Formula  Symmetry  System  Theory  Surface energy per unit area [J m-2]  lab value
tetragonal SiO2(100) surface  I4_1/amd, No. 141  3.5 Å film  PET-OMat-S (machine-learned potential)  0.78  SiO2 (amorphous): mean surface energy 0.26 J/m² (siloxane (Si-O-Si) surface)